First-principles data

| Crystal | Symmetry | Case | Theory | Remark | Result |
|---|---|---|---|---|---|
| Ge–H bond breaking by F⁻ attack on Ge(SiH3)(OH)2-H in water (cluster model for SiGe) | - | associative attack at 1 molar etchant, with 3 more water molecules included explicitly | ωB97M-V/C-PCM//B3LYP-D4 | this method missed its lab check; in ωB97M-V/SMD it lies below a neighboring minimum, so is no barrier from that side | G(TS3, H transfer) − G(isolated reactants) at 25 °C 123.7 kJ mol⁻¹ |
| m-phase HfO2 (P21/c) with a titanium content of 12.5% of all cations | - | in-plane lattice fixed to the polar phase's (001) plane at +2% biaxial strain, most stable orientation of this phase, one Hf28Ti4O64 special quasirandom structure | DFT-PBEsol | not checked against measurements | smallest pseudocubic lattice constant 5.077 angstrom; middle pseudocubic lattice parameter 5.078 angstrom; longest pseudocubic lattice parameter 5.312 angstrom |
| 5-layer stack of WSe2 in AbA BcB CbC BaB AcA stacking | - | stacking written from the bottom layer up, anion sites capitalized | DFT (LDA) | not checked against measurements | difference in mean electrostatic potential at the atomic sites (layer 2 minus layer 1, counted from the bottom) -50.8 mV; difference in mean electrostatic potential at the atomic sites (layer 3 minus layer 2, counted from the bottom) -2.5 mV; difference in mean electrostatic potential at the atomic sites (layer 4 minus layer 3, counted from the bottom) -64.4 mV; difference in mean electrostatic potential at the atomic sites (layer 5 minus layer 4, counted from the bottom) -77.8 mV |
| a-InZnO (In:Zn = 1:3) | - | O atom (bonded to 1 In and 3 Zn; 2.61 Å from the defect) at interstitial H (charge -1; as H on metal; nearest metals Zn at 1.6 Å, Zn at 1.7 Å, Zn at 2.6 Å, Zn at 2.6 Å and Zn at 2.8 Å) | HSE06 on r2SCAN geometries | such values missed their lab check; a learned potential made the glass; usually not the lowest form at this charge; includes a lasting rearrangement of the glass; the sign means little, as η is near 1 | oxygen-17 quadrupolar coupling C_Q -2.06 MHz |
| aqueous oxidation of the Si-Si bond of SiH(OH)-SiH2 in the ring SiH(OH)(SiH2)4 (a cluster model of amorphous silicon) by H2O2 | - | stepwise oxidation mechanism, 3 additional explicit waters, etchant concentration 1 mol/L | LC-ωPBE-D3(BJ)/SMD//B3LYP-D4 | this method missed its lab check | free energy of the pre-reaction complex with respect to the isolated reactants at 25 °C 23.7 kJ mol⁻¹; free energy of TS1 with respect to the isolated reactants at 25 °C (Si–O formation with 3 H transfers) 78.2 kJ mol⁻¹; ΔG(INT) vs. separated reactants (adduct, 25 °C) 76.7 kJ mol⁻¹; ΔG(25 °C) for separated reactants → TS2 (Si–Si and O–O cleavage with Si–O formation and H transfer) 107.1 kJ mol⁻¹; Gibbs free energy change from the separated reactants to the product complex at 25 °C -502.5 kJ mol⁻¹ |
| α-Al2O3 | - | point defect Fe_i, charge 0, spin 1, about S6 symmetry, nucleus: O with 4 Al at 1.85 to 2.05 Å and 1 Fe at 2.13 Å, 2.13 Å from the atom with the most spin, mean of 6 alike | DD-PBE0 on HSE06 geometries | - | Fermi contact hyperfine coupling a_iso of ¹⁷O -17.1 MHz; ¹⁷O dipolar hyperfine coupling T (A∥ = a_iso + 2T) -3.09 MHz; net unpaired spin inside the atomic Voronoi polyhedron 0.018 electrons |
| InGaZnO4 | P2/m | Hg on Ga's site, Ga and Zn ordered in rows, charge 0, spin 1/2, about Cs symmetry, nucleus: Zn with 5 O at 1.98 to 2.18 Å, 2.07 Å from the atom with the most spin, mean of 2 alike | hybrid DFT (HSE06) | - | zinc-67 nuclear quadrupole coupling constant (NQCC) 15.5 MHz; quadrupole asymmetry parameter 0.52; net unpaired spin inside the atomic Voronoi polyhedron -0.001 electrons; site-projected net spin of s character (PAW sphere) -0.002 electrons; l = 1 component of the spin population in the atom's PAW sphere -0.002 electrons; d-orbital spin population in the atom's PAW sphere 0.002 electrons |
| Si(100)-(2×1) with 0.5 ML NH2 and 0.5 ML H (one of each on every dimer, NH2 all on one side of the row) | - | band of the N-H stretch of NH bonded to Hf and Si (one mode per cell) at the reacting site after the step N-H* + HfCl4 → N-HfCl3* + HCl, cell area 1.2 nm² | DFT-PBEsol | not checked against measurements; the product may have lower forms | infrared intensity per cell for polarization perpendicular to the surface 0.1 km/mol |
| breaking of the germanium–silicon bond of Ge(OSiH3)2(SiH3)-SiH3, a cluster mimicking SiGe covered by its native oxide, by the HF2⁻ ion in water | - | associative attack at 1 molar etchant, with 3 more water molecules included explicitly | ωB97M-V/C-PCM//B3LYP-D4 | this method missed its lab check; rough, as its top isn't a saddle; ωB97M-V's barriers for Ge and SiGe are far above those from measured etch rates | overall free-energy barrier ΔG‡ (25 °C, largest climb from the reactants or any earlier minimum) 148.1 kJ mol⁻¹; base-10 logarithm of the per-bond Eyring rate in s⁻¹ at 25 °C and an etchant concentration of 1 mol L⁻¹ -13.1 |
| gaseous Ni(cyclo[C(CH2CH2)CHCHCHCH])(EtCp) | - | - | ωB97X-D3(BJ) | - | permanent electric dipole moment (μ) 2.03 D |
| free-standing Hf0.5Zr0.5O2 slab (parent phase: polar orthorhombic Pca21, orientation: (001), cation layers: 6) | - | 1 OH⁻ attached to the positive polar surface and 1 H⁺ to the negative one per 53 Å², 1×2 in-plane supercell, polar c axis, Hf planes alternating with Zr planes | r2SCAN+rVV10 | not checked against measurements | avg. OH–cation bond length (CN 2, positive polar face) 2.16 angstrom; average QTAIM charge of OH with 2 cation neighbors at the surface with positive polarization charge -0.66 e |
| one W atom on free-standing pristine graphene sheet under 2% biaxial tension | - | at the transition state for crossing the sheet | r2SCAN+rVV10 | - | normal distance to the central plane of the 2D layer 0.36 angstrom; net Bader charge of W 1.69 e; Hirshfeld magnetic moment of W 0.69 μ_B; net spin magnetization 0 μ_B; shortest W-C distance 1.94 angstrom; sheet distortion energy (E_dist) 13.06 eV |